Simulation summary

A surface Cl atom (bonded to Si of the adsorbate; 3.5 Å above the adsorbate-free surface's top heavy atom) beside reacted SiH2I2 (split into ClH2ISi (with Cl from the slab, with no bond to the surface) and I (on Ge)) on Si<sub>0.5</sub>Ge<sub>0.5</sub>(100)-(2×1) slab whose dimer atoms each carry one Cl (coverage 0.82 per nm²) was studied in PBEsol ΔSCF on r2SCAN+rVV10 geometries (remark: its lab check passed, but had no case like this; one random arrangement of the alloy; other products may be lower), where its Cl 2p3/2 binding energy (referenced to the vacuum level of the adsorbate-free surface, calibrated to one measured line) equals 205.19 eV.

The W–La complex (W<sub>Hf</sub>–La<sub>Zr</sub>) in HfZrO<sub>4</sub> in Pc, #7 (polar orthorhombic phase, Hf and Zr in alternate (001) planes, charge 0, spin 1/2, about C1 symmetry, nucleus: Hf with 7 O at 2.04 to 2.25 Å, 3.84 Å from the atom with the most spin) was studied in PBEsol on HSE06 geometries, where its Voronoi spin population of the atom equals 0.004 electrons.

Within r2SCAN+rVV10, the band of the Mo-O stretch of O bonded to Mo (the higher in wavenumber of 2 such; one mode per cell) at the reacting site after the step O-H* + O-MoO2Cl* → (O)2MoO2* + HCl (earlier: MoO2Cl2 binds at O-H and loses Cl as HCl) on amorphous InGaZnO4 with 6.9 OH per nm² (1.2 nm² cell) (remark: such values missed their lab check in r2SCAN+rVV10; one small patch, and a learned potential made the glass; the product may have lower forms) is found to have a harmonic frequency ω of 1003 cm-1 and a harmonic wavenumber after deuteration (H → D) of 1003 cm-1.

An ordered monolayer of the phosphonic acid C18H39O3P (R-PO(OH)2 → RPO3H* + H*, R = octadecyl, H* on a surface anion) on bare GaN(10-10) (3.04 molecules per nm², 1 per cell) was studied in r2SCAN+rVV10 on rev-vdW-DF2 geometries (remark: not checked against measurements; protons moved, so the layer isn't quite the equation's product), where its ΔE<sub>rxn</sub> per molecule (vs uncoated surface + gas, negative if favourable) equals -6.91 eV.

Within optB88-vdW//rev-vdW-DF2, Al(N(CH3)2)2(CH3O) adsorbed on Al-terminated D023-ZrAl3(110) (remark: the same calculation in rev-vdW-DF2 missed its lab check on binding energies) is found to have a ΔG of adsorption at 200 °C and a pressure of 10 Pa, harmonic adsorbate model of -1.73 eV, a ΔG of adsorption at 300 °C and a pressure of 10 Pa, harmonic adsorbate model of -1.38 eV and a ΔG of adsorption at 400 °C and a pressure of 10 Pa, harmonic adsorbate model of -1.03 eV.

Within r2SCAN+rVV10, the band of the skeletal bend at C bonded to O and Ru (mixed with the skeletal bend at C bonded to three C and Ru; skeletal bend at Ru bonded to six C and O; the 3rd highest in wavenumber of 3 such; one mode per cell) at the reacting site after the step Ru(dmbd)(CO)3 → Ru(dmbd)(CO)2* + CO (dmbd = 2,3-dimethylbutadiene) on hydroxylated (0001) surface of α-Al<sub>2</sub>O<sub>3</sub> at a bridging OH coverage of 15.3 nm⁻² (1.4 nm² cell) (remark: such values missed their lab check in r2SCAN+rVV10; the product may have lower forms; less sure, as it couples to atoms that were held) is found to have a harmonic frequency ω of 433 cm-1.

Within PBEsol on r2SCAN geometries, Pt migration by the vacancy mechanism in IrSi in Pnma (on Si's site, paired with a vacancy of Si, axes b < a < c) (remark: the same calculation in r2SCAN missed its lab check; an upper bound) is found to have an activation energy for diffusion with a frozen-in vacancy concentration of 0.39 eV.

The reaction O-H* + AlMe3 → O-AlMe2* + CH4 (first ligand exchange) on AlN(10-10) with OH and H coadsorbed on all surface Al and N sites, respectively (one per site) (0.93 nm² cell) was studied in HSE06-D3(BJ)//r2SCAN+rVV10, where its calculated thin-slab band gap with surface states for the starting surface equals 5.85 eV, its E<sub>HOMO</sub> − E<sub>vac</sub> of the slab before the reaction step equals -7.55 eV, its slab ε<sub>LUMO</sub> referenced to the vacuum level (before reaction) equals -1.69 eV, its calculated electronic gap of the thin slab model with its surface states in the TS structure equals 4.22 eV, its calculated gap between the highest occupied and lowest unoccupied levels of the reacted thin slab (surface states included, any gaseous product removed) equals 4.51 eV and its slab HOMO energy vs. vacuum after reaction (any gas-phase product removed) equals -6.68 eV.

He migration by the interstitial mechanism in ScAl in Pm-3m (under 1 bar of He, as if the solution stayed dilute and no compound formed) was studied in RPBE + harmonic transition-state theory on rescaled r2SCAN geometries and vibrations (remark: not checked against measurements), where its log10 P (permeability in atoms/m/s, T = 100 °C) equals -28.1, its log10 P (permeability in atoms/m/s, T = 400 °C) equals -8.2 and its log10 P (permeability in atoms/m/s, T = 800 °C) equals 1.1.

Within r2SCAN+rVV10, the band of the Ru-C stretch of CH2 bonded to C and Ru (mixed with the skeletal bend at C bonded to O and Ru; skeletal bend at Ru bonded to three Al and six C; the higher in wavenumber of 2 such; one mode per cell) at the reacting site after the step Ru(dmbd)(CO)3 → Ru(dmbd)(CO)2* + CO* (dmbd = 2,3-dimethylbutadiene) on bare (111)-oriented Al (1.1 nm² cell) (remark: such values missed their lab check in r2SCAN+rVV10; the product may have lower forms) is found to have a harmonic frequency ω of 372 cm-1 and a harmonic wavenumber after deuteration (H → D) of 348 cm-1.

Within PBE0-D3(BJ)//ωB97X-D3(BJ), the pre-reaction complex of the gas-phase oxidative addition Ru(CH<sub>2</sub>CHCH<sub>2</sub>)<sub>2</sub> + HCl → RuH(CH<sub>2</sub>CHCH<sub>2</sub>)<sub>2</sub>Cl (singlet) (remark: not checked against measurements) is found to have a H<sub>rel</sub> (298 K, separated reactants as zero) of -40.7 kJ/mol.

Within PBEsol on HSE06 geometries, the Hf–Be complex (Hf<sub>Ga</sub>–Be<sub>Ga</sub>) in beta-Ga<sub>2</sub>O<sub>3</sub> (charge +1, spin 1/2, on the Ga site with 4 O at a mean 1.84 Å and the Ga site with 6 O at a mean 2.00 Å, about C1 symmetry, nucleus: Ga with 4 O at 1.83 to 1.88 Å, 3.35 Å from the atom with the most spin) (remark: the isotropic part lacks core polarization) is found to have an isotropic hf interaction constant a of ⁶⁹Ga of -11.5 MHz and an anisotropic part (A∥ − a<sub>iso</sub>)/2 of the ⁶⁹Ga hyperfine interaction of 0.28 MHz.

Within HSE06//r2SCAN+rVV10, the reaction OH(surface) + 1/2 Br2(g) → Br(surface) + 1/2 O2(g) + 1/2 H2(g) on rutile SnO<sub>2</sub>(110) after hydroxylation to 4.7 terminal and 4.7 bridging OH per nm² and Br exchange of 0.8 OH per nm² (1.29 nm² cell) (remark: not checked against measurements; sensitive to the slab's thickness) is found to have an average reaction energy from zero to this coverage of 1.59 eV.

an uncharged 180° domain wall in an SnS-type monolayer of Sn2STe (Sn and S above, Sn and Te below) (started on a row with an upper metal, two walls per 10 cells) was studied in PBEsol (remark: not checked against measurements; the wall may be at a saddle, and functionals differ widely), where its domain wall energy (negative if stripe domains are favored) equals 31.53 meV/Å, its wall width w from the largest gradient between rows equals 7.3 Å and its ratio of the peak polar displacement between domain walls to that of the monodomain layer equals 1.05.

Within r²SCAN, K substituting for Si in cubic RuSi in Pm-3m, #221 is found to have a q<sub>Bader</sub>(K) of 0.47 e, a magnetic moment on the K atom of 0 μ_B, a relaxation volume of 8.9 Å^3, a minimum K-Ru distance of 2.68 Å and a minimum K-Si distance of 2.94 Å.

W substituting for Al in tetragonal Al<sub>2</sub>SbAs in P-4m2, #115 (an ordered alloy) was studied in HSE06, where its nearest-neighbour W–As distance, charge state +1 equals 2.48 Å, its off-center displacement of W (charge state +1) equals 0.11 Å, its nearest-neighbour W–As distance, charge state 0 equals 2.51 Å and its off-center displacement of W (charge state 0) equals 0.25 Å.